Simulation summary

According to PET-MAD-S 1.6 (machine-learned potential), γ-CuI (+1% biaxial strain parallel to (111)) has an energy relative to the unstrained structure of 1.382 meV per atom and an average in-plane stress (tensile positive) of 0.815 GPa.
According to PET-OMat-S (machine-learned potential), PdPt3Ni4Si8 (space group Pm) (P = 20 GPa) has a volume per atom of 12.5 A^3/atom.